{"formula": "polar orthorhombic (Pca21) Hf0.5Zr0.5O2 with Sr on 6.25% of the cation sites and compensating vacancies on 3.12% of the O sites", "case": "(111) film at -2% biaxial strain, one quasi-random Hf15Zr15Sr2O62 cell, lowest unconstrained path found for polarization reversal in 32 formula units", "xc": "r2SCAN", "remark": "not checked against measurements; the path passes a structure below both polar states", "switching barrier [meV per formula unit]": 23.3}
{"formula": "polar orthorhombic (Pca21) ZrO2 with Lu on 6.25% of the cation sites and compensating vacancies on 1.56% of the O sites", "case": "(111) film at 0% biaxial strain, one quasi-random Zr30Lu2O63 cell, lowest unconstrained path found for polarization reversal in 32 formula units", "xc": "LDA", "remark": "not checked against measurements", "switching barrier [meV per formula unit]": 23.6}
{"formula": "Pca2₁ ZrO2 with 6.25% Al on cation sites and compensating vacancies on 1.56% of O sites, dopants filling adjacent cation planes perpendicular to the b axis in turn", "case": "unstressed, Zr30Al2O63 simulation cell, uniform polarization switching through a tetragonal intermediate structure", "xc": "LDA", "remark": "not checked against measurements", "switching barrier [meV per formula unit]": 7.8, "energy of the reversed state relative to the start, with the dopants left in place [meV per formula unit]": -4.0, "spontaneous polarization (half the charge switched along c) [μC/cm²]": 40.9}
{"formula": "polar orthorhombic ZrO2 (space group 29) with cation-site Nd at 6.25% and compensating O vacancies on 1.56% of the O sublattice", "case": "film orientation (001), biaxial strain -2%, one Zr30Nd2O63 SQS, switching path: uniform, via tetragonal", "xc": "PBEsol", "remark": "not checked against measurements", "switching barrier [meV per formula unit]": 34.7, "energy of the reversed state relative to the start, with the dopants left in place [meV per formula unit]": 30.0, "spontaneous polarization (half the charge switched along c) [μC/cm²]": 50.3}
{"formula": "polar orthorhombic (Pca21) Hf0.25Zr0.75O2 with Sr on 3.12% of the cation sites and compensating vacancies on 1.56% of the O sites", "case": "stress-free, one quasi-random Zr24Hf7SrO63 cell, uniform polarization reversal through the tetragonal structure", "xc": "PBEsol", "remark": "not checked against measurements", "switching barrier [meV per formula unit]": 42.5, "energy of the reversed state relative to the start, with the dopants left in place [meV per formula unit]": 24.7, "spontaneous polarization (half the charge switched along c) [μC/cm²]": 49.0}
{"formula": "polar orthorhombic HfO2 (space group 29) with cation-site Sc at 6.25% and compensating O vacancies on 1.56% of the O sublattice", "case": "(001) film, -2% biaxial strain, one Hf30Sc2O63 SQS, lowest-barrier unconstrained switching path found, 32 f.u.", "xc": "PBEsol", "remark": "not checked against measurements; the path passes a structure below both polar states", "switching barrier [meV per formula unit]": 27.3}
{"formula": "polar orthorhombic (Pca21) ZrO2 with N on 3.12% of the anion sites and compensating vacancies on 1.56% of the O sites", "case": "(001) film, -2% biaxial strain, Zr32O61N2 supercell, uniform switching with O crossing the cation planes via Pbcm", "xc": "LDA", "remark": "not checked against measurements", "switching barrier [meV per formula unit]": 131.7, "energy of the reversed state relative to the start, with the dopants left in place [meV per formula unit]": 17.8, "spontaneous polarization (half the charge switched along c) [μC/cm²]": 66.9}
{"formula": "polar orthorhombic (Pca21) ZrO2 with Ge on 3.12% of the cation sites and Ce on 3.12% of the cation sites", "case": "stress-free, one quasi-random Zr30GeCeO64 cell, lowest unconstrained path found for polarization reversal in 32 formula units", "xc": "r2SCAN+rVV10", "remark": "not checked against measurements", "switching barrier [meV per formula unit]": 13.5}
{"formula": "wurtzite AlN co-doped with Zn (8.33% of cation sites) and Zr (8.33% of cation sites)", "case": "Al40Zn4Zr4N48 SQS (one configuration), (0001) film strained biaxially by -3%, homogeneous +P to -P or reverse switching through the layered hexagonal structure", "xc": "LDA", "remark": "not checked against measurements", "switching barrier [meV per formula unit]": 566.1, "energy of the reversed state relative to the start, with the dopants left in place [meV per formula unit]": 4.9, "spontaneous polarization (half the charge switched along c) [μC/cm²]": 143.2}
{"formula": "wurtzite GaN co-doped with Mg (16.7% of cation sites) and Sn (16.7% of cation sites)", "case": "no applied stress, one quasirandom Ga32Mg8Sn8N48 supercell, single-domain homogeneous reversal by way of the h-BN-type structure", "xc": "LDA", "remark": "not checked against measurements", "switching barrier [meV per formula unit]": 339.7, "energy of the reversed state relative to the start, with the dopants left in place [meV per formula unit]": -1.6, "spontaneous polarization (half the charge switched along c) [μC/cm²]": 128.4}
{"formula": "polar orthorhombic Hf0.25Zr0.75O2 (space group 29) with cation-site Sc at 12.5% and compensating O vacancies on 3.12% of the O sublattice", "case": "stress-free, one Zr21Hf7Sc4O62 SQS, homogeneous ferroelectric reversal along the tetragonal-mediated path", "xc": "HSE06 on r2SCAN+rVV10 geometries", "remark": "not checked against measurements; probably an upper bound", "switching barrier [meV per formula unit]": 15.1}
{"formula": "polar orthorhombic (Pca21) ZrO2 with Mg on 6.25% of the cation sites and compensating vacancies on 3.12% of the O sites", "case": "(001) film at +2% biaxial strain, one quasi-random Zr30Mg2O62 cell, uniform polarization reversal with the polar and spacer layers swapping roles", "xc": "r2SCAN+rVV10", "remark": "not checked against measurements; the path passes a structure below both polar states", "switching barrier [meV per formula unit]": 21.1}
{"formula": "polar orthorhombic (Pca21) HfO2 with Al on 6.25% of the cation sites and Ta on 6.25% of the cation sites", "case": "(001)-oriented film at -2% epitaxial strain, biaxial, one Hf28Al2Ta2O64 special quasirandom structure, uniform switching in which polar layers become spacers and vice versa", "xc": "r2SCAN", "remark": "not checked against measurements", "switching barrier [meV per formula unit]": 86.5, "energy of the reversed state relative to the start, with the dopants left in place [meV per formula unit]": 9.6, "spontaneous polarization (half the charge switched along c) [μC/cm²]": 54.8}
{"formula": "wurtzite AlN with silicon substituted on 6.25% of cation sites and a compensating cation-vacancy concentration of 2.08% of cation sites", "case": "Al44Si3N48 SQS (one configuration), (0001) film strained biaxially by +1%, homogeneous +P to -P or reverse switching through the layered hexagonal structure", "xc": "r2SCAN", "remark": "not checked against measurements", "switching barrier [meV per formula unit]": 344.0, "energy of the reversed state relative to the start, with the dopants left in place [meV per formula unit]": -0.3, "spontaneous polarization (half the charge switched along c) [μC/cm²]": 131.8}
{"formula": "polar orthorhombic HfO2 (space group 29) with cation-site Nd at 6.25% and compensating O vacancies on 1.56% of the O sublattice", "case": "(001)-oriented film at -2% epitaxial strain, biaxial, one Hf30Nd2O63 special quasirandom structure, uniform switching in which polar layers become spacers and vice versa", "xc": "r2SCAN", "remark": "not checked against measurements", "switching barrier [meV per formula unit]": 75.6, "energy of the reversed state relative to the start, with the dopants left in place [meV per formula unit]": 32.1, "spontaneous polarization (half the charge switched along c) [μC/cm²]": 53.5}
{"formula": "polar orthorhombic ZrO2 (space group 29) with cation-site Ho at 6.25% and compensating O vacancies on 1.56% of the O sublattice", "case": "σ = 0, one Zr30Ho2O63 SQS supercell, coherent polarization reversal with polar/spacer layer exchange", "xc": "LDA", "remark": "not checked against measurements", "switching barrier [meV per formula unit]": 29.3, "energy of the reversed state relative to the start, with the dopants left in place [meV per formula unit]": 17.0, "spontaneous polarization (half the charge switched along c) [μC/cm²]": 50.0}
{"formula": "wz-AlN with a cation-site Dy concentration of 25%", "case": "no applied stress, one quasirandom Al36Dy12N48 supercell, single-domain homogeneous reversal by way of the h-BN-type structure", "xc": "r2SCAN", "remark": "not checked against measurements", "switching barrier [meV per formula unit]": 258.4, "energy of the reversed state relative to the start, with the dopants left in place [meV per formula unit]": 10.7, "spontaneous polarization (half the charge switched along c) [μC/cm²]": 113.7}
{"formula": "wz-ZnO with a cation-site Be concentration of 8.33%", "case": "Zn44Be4O48 SQS (one configuration), (0001) film strained biaxially by -1%, homogeneous +P to -P or reverse switching through the layered hexagonal structure", "xc": "HSE06 on r2SCAN+rVV10 geometries", "remark": "not checked against measurements", "switching barrier [meV per formula unit]": 303.7}
{"formula": "wz-ZnO with a cation-site Cd concentration of 8.33%", "case": "Zn44Cd4O48 SQS (one configuration), (0001) film strained biaxially by +3%, homogeneous +P to -P or reverse switching through the layered hexagonal structure", "xc": "PBEsol", "remark": "not checked against measurements", "switching barrier [meV per formula unit]": 114.7, "energy of the reversed state relative to the start, with the dopants left in place [meV per formula unit]": 0.0, "spontaneous polarization (half the charge switched along c) [μC/cm²]": 70.9}
{"formula": "wurtzite AlN co-doped with Ca (8.33% of cation sites) and Hf (8.33% of cation sites)", "case": "Al40Ca4Hf4N48 SQS (one configuration), (0001) film strained biaxially by +1%, homogeneous +P to -P or reverse switching through the layered hexagonal structure", "xc": "LDA", "remark": "not checked against measurements", "switching barrier [meV per formula unit]": 257.8, "energy of the reversed state relative to the start, with the dopants left in place [meV per formula unit]": 13.3, "spontaneous polarization (half the charge switched along c) [μC/cm²]": 117.1}
{"formula": "ZrO2 (orthorhombic, Pca21, polar) with 3.12% of the anions replaced by N and 3.12% by Cl", "case": "homogeneous switching via polar/spacer layer exchange, stress-free Zr32O60N2Cl2 cell", "xc": "r2SCAN+rVV10", "remark": "not checked against measurements", "switching barrier [meV per formula unit]": 73.9, "energy of the reversed state relative to the start, with the dopants left in place [meV per formula unit]": 71.4, "spontaneous polarization (half the charge switched along c) [μC/cm²]": 41.0}
{"formula": "polar orthorhombic (Pca21) HfO2 with La on 6.25% of the cation sites and Ta on 6.25% of the cation sites", "case": "(001) film at +2% biaxial strain, one quasi-random Hf28La2Ta2O64 cell, lowest unconstrained path found for polarization reversal in 32 formula units", "xc": "HSE06 on r2SCAN+rVV10 geometries", "remark": "not checked against measurements; the path passes a structure below both polar states", "switching barrier [meV per formula unit]": 0.4}
{"formula": "wurtzite Al0.67Sc0.33N co-doped with Zn on 8.33% of cation sites and O on 8.33% of anion sites", "case": "cell relaxed to zero stress, single Al28Sc16Zn4N44O4 SQS, lowest-energy polarization inversion path found with no imposed uniformity, 48 f.u.", "xc": "LDA", "remark": "not checked against measurements", "switching barrier [meV per formula unit]": 50.4}
{"formula": "Hf0.5Zr0.5O2 (Pca2₁)", "case": "(011) thin film, in-plane biaxial strain -3%, one Hf16Zr16O64 quasirandom supercell, homogeneous ferroelectric switching along the Pbcm path in which O²⁻ penetrates the cation planes", "xc": "LDA", "remark": "not checked against measurements", "switching barrier [meV per formula unit]": 125.7, "spontaneous polarization (half the charge switched along c) [μC/cm²]": 65.6}